Calculated properties

silicon, point defect Y<sub>i</sub>, charge +2, spin 1/2, about C3v symmetry, nucleus: Si with 4 Si at 2.31 to 2.35 Å, 4.86 Å from the atom with the most spin by r2SCAN on HSE06 geometries (remark: the isotropic part lacks core polarization) → isotropic ²⁹Si hyperfine coupling a -13.7 MHz, axial ²⁹Si hyperfine coupling b (A∥ = a + 2b) 0.11 MHz
interstitial Ge atom in OSG (SiCOH) with two methyl groups per three Si atoms, charge +2, Fermi level at mid-gap, mean over cells' lowest sites by PBEsol on r2SCAN geometries (remark: not checked against measurements; the glass is a bond-switching model) → solution energy (against bulk Ge) 4.26 eV, solution energy (against a free Ge atom) 0.11 eV
C2H4 adsorbed on Mo(321) by optB88-vdW//rev-vdW-DF2 (remark: the same calculation in rev-vdW-DF2 missed its lab check) → adsorption energy (negative if bound) -1.61 eV, formation energy (against CH4(g) and H2(g)) 0.70 eV
a-Si<sub>3</sub>N<sub>4</sub> slab terminated by NH<sub>2</sub> (4.3 nm⁻²) and NH (4.3 nm⁻²), reaction [C4H10O3Si]H* + Ru(EtCp)2 → [C4H10O3Si]Ru(EtCp)* + EtCpH (Ru(EtCp)2 = bis(ethylcyclopentadienyl)ruthenium) at a full inhibitor layer of butyltrihydroxysilane (bound by Si(nBu)(OH)3 + NH2* → SiC4H11O3* + NH3; 3.4 per nm²), less one molecule per cell,, 1.16 nm² cell by ωB97M-V//r2SCAN+rVV10 (remark: not checked against measurements; its edge-sharing tetrahedra may be unusually reactive; one patch of a glass that a learned potential made; the reference layer relaxed to a lower form; the slab has a lower form) → transition-state energy (relative to the separated reactants) 1.22 eV, activation barrier (from the adsorbed state) 2.64 eV, reaction energy (from the separated reactants to the adsorbed products) 0.16 eV, reaction energy (from the separated reactants to the separated products) 1.98 eV
non-crystalline In-Zn oxide of metal composition In:Zn = 1:5, O atom (bonded to 2 In and 2 Zn; 3.29 Å from the defect) at interstitial H (charge -1; as H on metal; nearest metals Zn at 1.7 Å, Zn at 1.7 Å, In at 2.7 Å, In at 3.0 Å and Zn at 3.0 Å) by r2SCAN (remark: such values missed their lab check; a learned potential made the glass; usually not the lowest form at this charge) → quadrupole coupling C_Q of ¹⁷O 2.31 MHz, field-gradient asymmetry η 0.47
surface decomposition of CH<sub>2</sub>* to CH* + H* on the Si termination of TaSi<sub>2</sub>(10-12) by harmonic transition-state theory on rev-vdW-DF2 (remark: this method missed its lab check on barriers) → log10 of the backward rate constant in s⁻¹ (300 °C, per site at unit coverages) 7.3
bare NiSi(010), in the setting Pnma, whose b is the shortest axis, Cl atom (in Cl4Mo; bonded to Mo, and to Si of the surface; one of 2 alike) of reacted MoCl5 (split into Cl4Mo (on Ni and Si) and Cl (on Si)), coverage 0.89 per nm² by r2SCAN ΔSCF on r2SCAN+rVV10 geometries (remark: its lab check passed, but had no case like this; the thin slab distorts; the surface is metastable, as it has a lower form; other products may be lower) → core-level Cl 2p3/2 binding energy (from the Fermi level, calibrated to one measured line) 199.03 eV
Si–Si bond rupture in aqueous medium with F⁻ as the etching species (silicon represented by the cluster Si(SiH<sub>3</sub>)<sub>2</sub>(OH)–SiH<sub>3</sub>), 2 further explicit waters, etchant at 1 mol/L, associative path by LC-ωPBE-D3(BJ)/SMD//B3LYP-D4 (remark: this method missed its lab check; the change with temperature is unreliable) → log10 of the Eyring rate per bond in s⁻¹ (80 °C, 1 mol/L of etchant) 1.5